Calculated properties

MoNTa in P4/nmm, no. 129 / PBEsol / mass density: 13.27 g/cc / E_hull (compound itself excluded from the hull): 1 meV/atom / Fermi-level density of states: 0.24 per eV per atom
FeMn2MoO6 in P1, no. 1 / DFT (HSE06) / HSE06 starting-point band gap for G0W0: 1.22 eV
Br5Cs2P in I4mm, no. 107 / diffusion Monte Carlo on cohesion (with LDA's fixed nodes) / E_coh (DMC): 2.68 eV per atom
CoMn3Si4 in R3, no. 146 / r2SCAN / enthalpy of formation: -0.34 eV per atom
C6Cr21Mo2 in Fm-3m, no. 225, spin-restricted / r2SCAN / mean atomic volume: 10.2 Å³/atom
Au2Bi3 in P63/mmc, no. 194 / derived from r2SCAN and from the RPA on formation and cohesion (on r2SCAN's orbitals) / absolute deviation of the functional's formation energy E_f from the RPA value: 0.002 eV per atom
Mo3Nb4Ru in Pmmm, no. 47 / r2SCAN / magnetic moment: 0.00 Bohr magnetons per atom
AlCuNi in P-3m1, no. 164 / r2SCAN / enthalpy of formation: -0.38 eV per atom
Mn11Pd21 in P4/mmm, no. 123 / r2SCAN / magnetic moment: 0.66 Bohr magnetons per atom
O3ScV in Pnma, no. 62, j: 1.2, double counting: following, bands: r2scan, kelvin: 600 / r2SCAN+DMFT at 600 K with J = 1.2 eV / magnetic-ion character at the poorer band edge in DMFT, set to 0 if gapless or if a wide band determines the gap: 83 %
ScV2O6 in Cm / r2SCAN+U+rVV10 (remark: the magnetic order is undecided) / magnetic moment: 0.11 Bohr magnetons per atom
CrTe4V2 in Cm, no. 8 / r2SCAN+rVV10 / enthalpy of formation: -0.55 eV per atom
calcite-type CO3Sr / diffusion Monte Carlo on cohesion (with LDA's fixed nodes, against r2SCAN) / DMC correction to the cohesive energy: -0.05 eV per atom
Ir2O7Sr3 in P2/c, no. 13 / r2SCAN / mean atomic volume: 13.2 Å³/atom
FeO5SbSr in C2/c, no. 15 / r2SCAN+U / enthalpy of formation: -2.18 eV per atom
Al7N8Y in Cm, no. 8 / AFQMC on cohesion (with the RPA's size correction) / AFQMC cohesive energy: 5.794 eV per atom / correlation fraction of the cohesive energy (E_coh^corr/E_coh): 36 %